Simulation summary

* ZnPb2I6 [C2/m]: rVV10 conduction-band effective mass 0.45 m_0
* AgLi₃Ba₄Sb₄ [Imm2]: r2SCAN (remark: doubtful) conduction-band effective mass 0.31 m_0